Calculated properties

According to vdW-DF2, the Pt_Pd defect (4-fold site) in lanthanum palladium silver phosphide (La2Pd3AgP4) [C222] (1 in 9) has an energy of substitution of 0.05 eV. According to PBEsol+D3(BJ), the As_S defect (site 2 of 3) in rubidium silver sulfide (Rb2Ag4S3) [C2/m] (1 in 12) (remark: doubtful: it includes the strain energy of another functional's geometry) has an energy of substitution of 1.87 eV. According to DFT-PBEsol, the Ca_Sr defect in strontium silver phosphide (SrAgP) [P63/mmc] (1 in 18) has an energy of substitution of 0.14 eV. According to DFT-PBEsol, the S_Se defect (site 3 of 6) in hafnium selenide (Hf2Se3) [Cc] (1 in 24) has an energy of substitution of -0.64 eV. According to DFT (r2SCAN), the O_N defect (site 3 of 4) in hafnium titanium nitride (HfTi5N6) [P4/mmm] (1 in 24) has an energy of substitution of -1.74 eV. At the r²SCAN+SOC level, the I_Te defect in zirconium ruthenium telluride (Zr6RuTe2) [P31m] (1 in 6) (remark: doubtful: it includes the strain energy of another functional's geometry) shows an energy of substitution of 1.68 eV. According to DFT-PBEsol, Cu substituting for Ni in Fe7Ni [P4/mmm] (1 in 4) (remark: doubtful) has an energy of substitution of 0.43 eV. According to DFT-PBEsol, the Al_Ni defect in hcp Ni (1 in 36) (remark: doubtful) has an energy of substitution of -1.65 eV. According to DFT (r2SCAN), the Sn_Al defect in CuAlSTe [I212121] (1 in 8) has an energy of substitution of 2.17 eV. According to r²SCAN+rVV10, the Mn_Pd defect (10-fold site) in palladium sulfide (Pd5S2) [P-1] (1 in 20) (remark: doubtful: it includes the strain energy of another functional's geometry) has an energy of substitution of -0.98 eV. According to hybrid DFT (HSE06), Mo substituting for Bi in Pd2BiTe3 [P-3m1] (1 in 6) has an energy of substitution of 2.67 eV. At the MACE-MPA-0 (machine-learned potential) level, the Ga_Mn defect in intermetallic MnCo2Al [Fm-3m] (1 in 8) shows an energy of substitution of -0.15 eV. According to hybrid DFT (HSE06), W substituting for Mo (site 2 of 4) in VMo7 [P4/mmm] (1 in 28) has an energy of substitution of -0.03 eV. At the DFT (r2SCAN) level, the Ge_Sb defect in Al6PAs4Sb [Pm] (1 in 4) (remark: doubtful) shows an energy of substitution of 0.83 eV. At the r²SCAN+D3(BJ)+SOC level, Ga substituting for Zn (site 1 of 2) in ZnAs2 [P21/c] (1 in 16) (remark: doubtful: it includes the strain energy of another functional's geometry) shows an energy of substitution of 0.44 eV. At the DFT-PBEsol level, the O_P defect in Ti4N2PSb [P-6m2] (1 in 4) shows an energy of substitution of -1.60 eV. At the DFT (r2SCAN) level, Pb substituting for Al in CuZn2AlTe4 [I-42m] (1 in 5) shows an energy of substitution of 1.54 eV. According to hybrid DFT (HSE06), the Ag_In defect in NaCl-type InTe (1 in 16) (remark: doubtful: it includes the strain energy of another functional's geometry) has an energy of substitution of 0.05 eV. According to rev-vdW-DF2, the Cd_Hg defect (4-fold site) in mercury sulfide (HgS) [Pmn21] (1 in 12) has an energy of substitution of -0.92 eV. According to DFT (r2SCAN), Ti substituting for Sc (site 3 of 3) in Sc5ZrRu6 [C2/m] (1 in 10) has an energy of substitution of -0.47 eV. According to vdW-DF-cx, the S_O defect in bismuth gallium oxide (BiGaO3) [R-3] (1 in 24) (remark: doubtful: it includes the strain energy of another functional's geometry) has an energy of substitution of 2.19 eV. At the rVV10 level, the Pd_Mo defect in MoO3-II (1 in 8) (remark: doubtful: the cell isn't fully relaxed) shows an energy of substitution of 9.85 eV. At the DFT-PBEsol level, the Pd_Ni defect in intermetallic Ni3Ga7 [Im-3m] (1 in 12) shows an energy of substitution of -0.25 eV. According to HSE06+D3(BJ), the S_Se defect (3-fold site) in Sb8Se3 [C2/m] (1 in 9) has an energy of substitution of 0.00 eV. According to MS0, the Hg_In defect in InGa2BAs4 [R3m] (1 in 4) (remark: doubtful: it includes the strain energy of another functional's geometry) has an energy of substitution of 0.48 eV. At the MACE-MPA-0 (machine-learned potential) level, the Ga_Sn defect (site 1 of 2) in Sn2GeSi11 [Cm] (1 in 6) shows an energy of substitution of -0.35 eV. At the DFT (r2SCAN) level, Hf substituting for Pu in PuH3 [P-3m1] (1 in 12) (remark: doubtful: it includes the strain energy of another functional's geometry) shows an energy of substitution of 1.04 eV. At the mBEEF level, the I_Se defect (site 1 of 2) in lanthanum iridium selenide (LaIr4Se8) [R-3m] (1 in 16) (remark: doubtful: it includes the strain energy of another functional's geometry) shows an energy of substitution of -0.17 eV. At the DFT (r2SCAN) level, the Sc_Zr defect (15-fold site) in zirconium aluminum nitride (Zr3AlN) [Cmcm] (1 in 18) shows an energy of substitution of 0.11 eV. According to r²SCAN+rVV10, the Mo_W defect (site 1 of 3) in NbW3Se6Te2 [Pm] (1 in 6) has an energy of substitution of -0.50 eV. At the PET-OMAD-S (machine-learned potential) level, the Cd_Al defect (12-fold site) in intermetallic ZrCu4Al8 [C2/m] (1 in 16) shows an energy of substitution of 0.40 eV. At the MACE-MPA-0 (machine-learned potential) level, Gd substituting for Th in ThRh4B4 [P42/nmc] (1 in 4) shows an energy of substitution of 0.16 eV.